First-principles data

* Al7BN8 (space group Cm, No. 8), Se_N, ordered alloy, 2a site coordinated by 1 B and 3 Al at an average distance of 1.83 Å: HSE06 (remark: this charge state isn't settled) distance from the Se atom to its nearest neighbour, B (charge +1) 2.08 Å, displacement of the Se atom from the lattice site (charge +1) 0.07 Å, distance from the Se atom to its nearest neighbour, B (charge -1) 2.06 Å, displacement of the Se atom from the lattice site (charge -1) 0.02 Å
* zinc blende GaAs, Ta_i, charge +2, spin 3/2, about Td symmetry, nucleus: Ga with 4 As at 2.44 to 2.47 Å, 6.22 Å from the atom with the most spin, mean of 12 alike: r²SCAN on HSE06 geometries (remark: the isotropic part lacks core polarization; in a test radical the isotropic part was over 25% off the all-electron value) isotropic ⁶⁹Ga hyperfine coupling a 3.08 MHz, axial ⁶⁹Ga hyperfine coupling b (A∥ = a + 2b) 0.15 MHz
* H interstitial in amorphous Sn-Zn-O (Sn:Zn = 1:1), structure 3, 155 atoms per cell, E_F = E_C, μ = ½E(H2): r2SCAN (remark: a learned potential made the glass; the activation energy is too high, to judge by measurements on In-Ga-Zn oxides) lowest formation energy plus long-range migration barrier (charge +1) -0.19 eV
* hydroxylated monoclinic HfO2(-111), with 2.3 terminal OH and 2.3 bridging OH per nm², reaction O-H* + NbCl5 → O-NbCl4* + HCl (first ligand exchange), 1.31 nm² supercell: r²SCAN+rVV10 highest occupied level of the slab (before the step, relative to vacuum) -7.02 eV, lowest unoccupied level of the slab (before the step, relative to vacuum) -2.18 eV
* RuSi (space group Pm-3m, No. 221), migration of the helium interstitial: r2SCAN (remark: not checked against measurements; the barrier differs much at the rougher settings that chose the path) migration barrier for diffusion in three dimensions (without zero-point energy) 0.62 eV, migration barrier for diffusion in three dimensions (with zero-point energy) 0.56 eV
* CoSi2 (space group Fm-3m, No. 225), decohesion at a (111) layer of niobium atoms substituting for cobalt, fluorite (C1) structure, 2.05 Nb atoms/nm², i.e. 1 per 4 primitive cells of the cleavage plane, no net charge in the cell, fracture between atomic planes separated by 1.53 Å, both surfaces terminated by Si, Nb located on the relaxed fracture surface: r2SCAN work function (of the face with Nb) 4.78 eV
* alpha-Al2O3, Pd_Al, charge -2, spin 1/2, about C1 symmetry, nucleus: O with 3 Al at 1.78 to 1.89 Å and 1 Pd at 2.07 Å, 2.07 Å from the atom with the most spin: r²SCAN on HSE06 geometries quadrupole coupling eQVzz/h of ¹⁷O 1.49 MHz, net spin on the atom (in its Voronoi cell) 0.074 electrons
* silicon native-oxide cluster Si(OSiH3)2(SiH3)-H: hydrolytic Si-H cleavage by water assisted by NH3 in aqueous solution, 3 additional explicit water molecules, 1 M etchant, associative mechanism: ωB97M-V/SMD//B3LYP-D4 (remark: this method missed its lab check) gas-phase electronic part of the Gibbs energy barrier at 25 °C -7.9 kJ/mol, continuum solvation part of the Gibbs energy barrier at 25 °C 12.7 kJ/mol, zero-point part of the Gibbs energy barrier at 25 °C -2.2 kJ/mol, thermal enthalpy part of the Gibbs energy barrier at 25 °C -3.0 kJ/mol, entropic (-TΔS) part of the Gibbs energy barrier at 25 °C 64.4 kJ/mol
* borosilicate glass with four B for every 15 Si, containing one interstitial Ag atom, in charge state -1, E_F = (E_VBM + E_CBM)/2, averaged over the most favourable site per cell: r²SCAN+rVV10 on r²SCAN geometries (remark: not checked against measurements; the glass is a bond-switching model) solution energy (against bulk Ag) 4.43 eV, solution energy (against a free Ag atom) 1.26 eV
* hexacoordinate site on the (100) face of ScF3, ligand transfer F* + AlCl(CH3)2 → Cl* + AlF(CH3)2, which hands Cl to a top Sc atom (originally bonded to 6 F), 1.62 nm² surface cell: r²SCAN+rVV10 Cl-Sc distance at the transition state (a bond that the reaction forms) 2.84 Å, Al-F distance at the transition state (a bond that the reaction forms) 1.78 Å, Al-Cl distance at the transition state (a bond that the reaction breaks) 3.71 Å, F-Sc distance at the transition state (a bond that the reaction breaks) 2.20 Å, lower bound on the transition state's imaginary frequency 38 cm-1
* TiSi2 (space group Fddd, No. 70), Sb_Si, rich limits from the elemental reference phases or the onset of spontaneous vacancy formation, neglecting secondary compound phases: r2SCAN (remark: not checked against measurements) solution energy (Ti-rich, Sb from bulk Sb) 0.31 eV, solution energy (Si-rich, Sb from bulk Sb) 1.11 eV
* low-cristobalite SiO2 (101) facet terminated by single silanols at 4.9/nm², W atom (in C5O5W; bonded to 5 C, and to O of the surface) of the adsorbed product of the step W(CO)6 → W(CO)5* + CO, areal coverage of 0.61 per square nanometer: PBEsol ΔSCF on r²SCAN+rVV10 geometries (remark: its lab check passed, but had no case like this; its calibration, in a metal, may not carry over; the product may have lower forms; less sure for a transition metal in a compound) core-level W 4f7/2 binding energy (from the vacuum level of the adsorbate-free surface, calibrated to one measured line) 37.09 eV
* interstitial Au in amorphous Al2O3, in charge state +1, mean value across supercells: r2SCAN (remark: not checked against measurements; a learned potential made the glass; a lower path may be missing) barrier to migrate 10 Å from its lowest site 3.26 eV
* CH3C(O)2CHC(CH2)O(ads) on Ir(100): RPBE//rev-vdW-DF2 (remark: the same calculation in rev-vdW-DF2 missed its lab check) formation energy (against CH4(g), H2O(g) and H2(g)) 7.18 eV
* shorted metal-ferroelectric-metal structure of Pca2_1 Hf0.5Zr0.5O2(001) with N-terminated TiN(111) as top and bottom electrodes, abrupt-interface monodomain model, ordered alloy 8 cation planes thick, TiN (rock salt) epitaxially strained to the film, P vs. cubic fluorite, added O coverage of 1/2 per outermost cation at the upper interface, P toward the upper interface: LDA on r²SCAN+rVV10 geometries (remark: the same calculation in HSE06 missed its lab check; an electrode reconstructed) electron barrier (interface that the polarization points away from) 1.95 eV, electron barrier (interface that the polarization points toward) 2.32 eV, hole barrier (interface that the polarization points away from) 2.04 eV, hole barrier (interface that the polarization points toward) 1.66 eV
* amorphous In-Zn oxide (In:Zn = 1:5), O atom (of a hydroxyl; neighbours Zn at 1.95 Å (which has 4 O), Zn at 2.07 Å (4 O), Zn at 2.17 Å (4 O); H at 1.011 Å; 1.01 Å from the defect) at interstitial H (charge +1; as a hydroxyl; nearest metals Zn at 2.3 Å, Zn at 2.4 Å, Zn at 2.8 Å, Zn at 2.8 Å and Zn at 2.8 Å): r2SCAN (remark: not checked against measurements; a learned potential made the glass; without the cell's charged background, about 0.2 eV higher per unit of positive charge; with the core hole its sign may differ) initial-state O 1s binding-energy shift (relative to its element's mean in the defect-free film) 0.81 eV, initial-state O 1s binding-energy shift (relative to the same atom without the defect) 0.83 eV
* 2H-AlN, K_Al, spin-polarized, total moment 1 μB at charge state -1 and 0 μB at charge state -2: HSE06 mass-weighted displacement ΔQ between the charge states (-1/-2) 1.87 amu^½ Å, largest displacement of an atom between the charge states (-1/-2) 0.20 Å
* ordered Mg0.5Zn0.5O (space group Pmc21, No. 26), N_O, ordered alloy, 2a site coordinated by 2 Mg and 2 Zn at an average distance of 1.98 Å: DD-RSH-CAM distance from the N atom to its nearest neighbour, O (charge +5) 1.22 Å, displacement of the N atom from the lattice site (charge +5) 1.66 Å, distance from the N atom to its nearest neighbour, O (charge +4) 1.32 Å, displacement of the N atom from the lattice site (charge +4) 1.60 Å, distance from the N atom to its nearest neighbour, O (charge +3) 1.23 Å, displacement of the N atom from the lattice site (charge +3) 0.76 Å
* substitutional phosphorus on the silicon site in the vicinity of the polar-face 4H-SiC/SiO2 interface, in 4H-SiC, 1.4 Å from C-face SiO2/4H-SiC(000-1) interface 2, site coordinated by 4 C: HISS (remark: one site in one model; shallow levels aren't counted) stable charge across the gap of 4H-SiC 1 e
* Cl on O's site in amorphous In-Ga-Zn oxide (In:Ga:Zn = 1:2:1), at an O site originally bonded to Ga at 1.85 Å, Zn at 1.94 Å, In at 2.27 Å: HSE06 (remark: a learned potential made the glass; not checked against measurements; one site in one model) Fermi level, counted upwards from the conduction band minimum, at which the ion takes two electrons and parts into a neutral O vacancy and a distant ion (charge +1) 0.24 eV
* monoclinic ZrO2 (space group P21/c), C on O's site next to Nb on Zr's site, charge -2, spin 1/2, on the O site with 4 Zr at a mean 2.21 Å, about C1 symmetry, nucleus: Zr with 7 O at 2.06 to 2.27 Å, 3.46 Å from the atom with the most spin: r²SCAN on HSE06 geometries (remark: hardly checked against measurements for such a metal; the isotropic part lacks core polarization; in a test radical the isotropic part was over 25% off the all-electron value) axial ⁹¹Zr hyperfine coupling b (A∥ = a + 2b) 0.23 MHz
* luzonite Ga0.75Al0.25As, Ti_Al, alloy with ordered site occupancies: DD-RSH-CAM distance from the Ti atom to its nearest neighbour, As (charge +1) 2.46 Å, displacement of the Ti atom from the lattice site (charge +1) 0.02 Å, distance from the Ti atom to its nearest neighbour, As (charge 0) 2.52 Å, displacement of the Ti atom from the lattice site (charge 0) 0.01 Å, distance from the Ti atom to its nearest neighbour, As (charge -1) 2.56 Å, displacement of the Ti atom from the lattice site (charge -1) 0.01 Å
* β-Si3N4(0001) with 6.0 × 10¹⁴ NH2/cm² and 6.0 × 10¹⁴ NH/cm², etch step (*N)2(*NH)HfF + HF(g) + H2O(g) → (*N)2HfF2···*NH2 + H2O(g) (HF adding across the Hf-N back bond (to *NH), with H2O as the proton's relay; Hf in place of the reacting Si atom; the site also has a dative bond to *NH), 1.50 nm² surface cell: r²SCAN+rVV10 (remark: this method missed its lab check on barriers) activation barrier (from the adsorbed state) 0.69 eV
* freestanding Hf0.5Zr0.5O2 membrane with (001) faces and 6 cation layers, derived from the polar oIII polymorph (Pca2_1), polar axis c, Hf and Zr in alternate planes, 1×2 cell, with 2 × (OH⁻ added on the positive face and H⁺ added on the negative face), doped with 1 N for O and 1 F for O per 53 Å² cell, dopants in the outermost cation layer at the polarization's negative face: one-shot HSE06 on r²SCAN+rVV10 orbitals and geometries (remark: not checked against measurements) solution energy (taking up HF and NH3 and giving off H2O) 0.056 eV per N